Calculated properties

We ran HSEsol on the (11-20) surface of TiTa6Nb2 (P-3m1) (4.6 Å film) and found that its calculated electronic band gap is 0.00 eV. When a germanium dopant on a silicon site in ThSi2-type Si2Y (#141) (1 out of 20) is calculated with HSE06, the density of states within about 0.4 eV of the Fermi energy is 0.341 states/eV per atom.